diamond cubic elemental silicon in Fd3̄m, complex of a substitutional boron impurity and the silicon self-interstitial, charge 0, spin 1/2, about Cs symmetry, nucleus: Si with 4 Si at 2.32 to 2.35 Å, 6.67 Å from the atom with the most spin / r2SCAN on HSE06 geometries (remark: this charge is never the stable one; the isotropic part lacks core polarization) / isotropic ²⁹Si hyperfine coupling a: -18.1 MHz / axial ²⁹Si hyperfine coupling b (A∥ = a + 2b): -1.86 MHz